crystal  symmetry  case  theory  remark  result
tetragonal Ge2OF2  P42/nmc, no. 137  -  SevenNet-l3i5 (machine-learned potential)  doubtful: it relaxed to a cell whose proportions differ from the given one's by over 8%  c44 4.38 GPa; Voigt-Reuss-Hill Poisson ratio ν_VRH 0.274; longitudinal sound velocity v_l (polycrystalline) 2.848 km/s; transverse elastic wave velocity in the polycrystal 1.590 km/s; Debye temperature from elastic constants 201.6 K
Ca2CrO3Cl  P4/nmm  -  PET-OMat-S+D3(BJ) (machine-learned potential)  -  c44 36.19 GPa; Voigt-Reuss-Hill Poisson ratio ν_VRH 0.260
rhombohedral CuCo4Sc3  R-3m, no. 166  -  SevenNet-0 (machine-learned potential)  -  c44 40.76 GPa; Voigt-Reuss-Hill Poisson ratio ν_VRH 0.383; longitudinal sound velocity v_l (polycrystalline) 5.972 km/s; transverse elastic wave velocity in the polycrystal 2.602 km/s; Debye temperature from elastic constants 361.6 K
tetragonal TiY4N5  I4/m, no. 87  -  PET-MAD-S 1.6 (machine-learned potential)  -  c44 125.9 GPa; Voigt-Reuss-Hill Poisson ratio ν_VRH 0.188; longitudinal sound velocity v_l (polycrystalline) 7.597 km/s; transverse elastic wave velocity in the polycrystal 4.709 km/s; Debye temperature from elastic constants 646.5 K
rhombohedral VZrRuN2  R3m, no. 160  -  PET-OMat-S (machine-learned potential)  -  c44 22.04 GPa; Voigt-Reuss-Hill Poisson ratio ν_VRH 0.412; longitudinal sound velocity v_l (polycrystalline) 5.750 km/s; transverse elastic wave velocity in the polycrystal 2.220 km/s; Debye temperature from elastic constants 328.9 K
hexagonal ordered Ba0.5Sr0.5Si2  P6/mmm, no. 191  -  PET-OMat-S (machine-learned potential)  -  c44 37.32 GPa; Voigt-Reuss-Hill Poisson ratio ν_VRH 0.375
Ni7Al  Fm-3m  -  DFT (PBEsol)  -  c44 142.4 GPa; maximum spin magnetic moment on a single atom 0.475 μ_B; Voigt-Reuss-Hill Poisson ratio ν_VRH 0.303; longitudinal sound velocity v_l (polycrystalline) 6.387 km/s; transverse elastic wave velocity in the polycrystal 3.393 km/s; Debye temperature from elastic constants 512.8 K
B6Bi  R-3m  -  PET-OMAD-S (machine-learned potential)  -  c44 107.4 GPa; Voigt-Reuss-Hill Poisson ratio ν_VRH 0.202; longitudinal sound velocity v_l (polycrystalline) 7.026 km/s; transverse elastic wave velocity in the polycrystal 4.295 km/s; Debye temperature from elastic constants 643.2 K
tetragonal Ni12Co3Fe  P4/mmm, no. 123  -  EAM (force field)  -  c44 119.1 GPa; Voigt-Reuss-Hill Poisson ratio ν_VRH 0.307; longitudinal sound velocity v_l (polycrystalline) 5.610 km/s; transverse elastic wave velocity in the polycrystal 2.958 km/s; Debye temperature from elastic constants 442.9 K
rhombohedral GaAg2AuLa4  R-3m, no. 166  -  SevenNet-l3i5 (machine-learned potential)  -  c44 12.26 GPa; Voigt-Reuss-Hill Poisson ratio ν_VRH 0.378; longitudinal sound velocity v_l (polycrystalline) 3.005 km/s; transverse elastic wave velocity in the polycrystal 1.329 km/s; Debye temperature from elastic constants 147.6 K
BaSc2FeO6  R-3  -  CHGNet 0.3.0 (machine-learned potential)  -  c44 21.15 GPa; Voigt-Reuss-Hill Poisson ratio ν_VRH 0.313; longitudinal sound velocity v_l (polycrystalline) 5.616 km/s; transverse elastic wave velocity in the polycrystal 2.931 km/s; Debye temperature from elastic constants 402.1 K
TiAlCo2  P4/mmm  -  SevenNet-l3i5 (machine-learned potential)  -  c44 69.64 GPa; Voigt-Reuss-Hill Poisson ratio ν_VRH 0.361; longitudinal sound velocity v_l (polycrystalline) 6.435 km/s; transverse elastic wave velocity in the polycrystal 2.997 km/s; Debye temperature from elastic constants 435.9 K
trigonal PbBa2S3  P-3m1, no. 164  on the lattice of Ba2CaS3  SevenNet-0 (machine-learned potential)  -  c44 31.03 GPa; Voigt-Reuss-Hill Poisson ratio ν_VRH 0.323; longitudinal sound velocity v_l (polycrystalline) 3.903 km/s; transverse elastic wave velocity in the polycrystal 1.997 km/s; Debye temperature from elastic constants 214.7 K
PdNiIn2Bi  P3m1  -  PET-OMat-S (machine-learned potential)  -  c44 21.41 GPa; Voigt-Reuss-Hill Poisson ratio ν_VRH 0.384; longitudinal sound velocity v_l (polycrystalline) 3.213 km/s; transverse elastic wave velocity in the polycrystal 1.394 km/s; Debye temperature from elastic constants 169.2 K
In3GaAs3Sb  P4/mmm  -  PET-OMAD-S (machine-learned potential)  -  c44 8.18 GPa; Voigt-Reuss-Hill Poisson ratio ν_VRH 0.345
cubic IrFe4Ti  F-43m, no. 216  -  r2SCAN meta-GGA  doubtful  c44 103.2 GPa; maximum spin magnetic moment on a single atom 2.714 μ_B; element-resolved orbital moment for the most magnetic element 0.083 μ_B; Voigt-Reuss-Hill Poisson ratio ν_VRH 0.296; longitudinal sound velocity v_l (polycrystalline) 5.562 km/s; transverse elastic wave velocity in the polycrystal 2.994 km/s
tetragonal ordered InP0.5As0.5  P4/mmm, no. 123  -  PET-MAD-S 1.6 (machine-learned potential)  -  c44 31.39 GPa; Voigt-Reuss-Hill Poisson ratio ν_VRH 0.263
NbV4Co  F-43m  -  DFT (PBEsol)  -  c44 62.60 GPa; maximum spin magnetic moment on a single atom 1.219 μ_B; Voigt-Reuss-Hill Poisson ratio ν_VRH 0.352; longitudinal sound velocity v_l (polycrystalline) 6.002 km/s; transverse elastic wave velocity in the polycrystal 2.866 km/s; Debye temperature from elastic constants 401.8 K
tetragonal In2Mn2LaB  P4/mmm, no. 123  -  PET-OMat-S (machine-learned potential)  -  c44 68.37 GPa; Voigt-Reuss-Hill Poisson ratio ν_VRH 0.190; longitudinal sound velocity v_l (polycrystalline) 4.475 km/s; transverse elastic wave velocity in the polycrystal 2.768 km/s; Debye temperature from elastic constants 344.5 K
trigonal Sn2TaHf3  P-3m1, no. 164  -  PET-OMAD-S (machine-learned potential)  -  c44 28.04 GPa; Voigt-Reuss-Hill Poisson ratio ν_VRH 0.366; longitudinal sound velocity v_l (polycrystalline) 3.706 km/s; transverse elastic wave velocity in the polycrystal 1.702 km/s; Debye temperature from elastic constants 209.5 K
LaFe2Pb  P63/mmc  -  DFT (PBEsol)  -  c44 27.92 GPa; Voigt-Reuss-Hill Poisson ratio ν_VRH 0.341; longitudinal sound velocity v_l (polycrystalline) 3.588 km/s; transverse elastic wave velocity in the polycrystal 1.763 km/s; Debye temperature from elastic constants 212.4 K
rhombohedral Sn4Au2Pd  R-3m, no. 166  -  SevenNet-l3i5 (machine-learned potential)  -  c44 9.13 GPa; Voigt-Reuss-Hill Poisson ratio ν_VRH 0.439; longitudinal sound velocity v_l (polycrystalline) 2.954 km/s; transverse elastic wave velocity in the polycrystal 0.972 km/s; Debye temperature from elastic constants 114.5 K
tetragonal SnIn2Te  I-42d, no. 122  -  SevenNet-l3i5 (machine-learned potential)  -  c44 5.64 GPa; Voigt-Reuss-Hill Poisson ratio ν_VRH 0.411; longitudinal sound velocity v_l (polycrystalline) 2.745 km/s; transverse elastic wave velocity in the polycrystal 1.067 km/s; Debye temperature from elastic constants 106.6 K
trigonal Al3Mn4Cr2  P-3m1, no. 164  -  PET-OMat-S (machine-learned potential)  -  c44 77.50 GPa; Voigt-Reuss-Hill Poisson ratio ν_VRH 0.251; longitudinal sound velocity v_l (polycrystalline) 6.525 km/s; transverse elastic wave velocity in the polycrystal 3.761 km/s; Debye temperature from elastic constants 543.3 K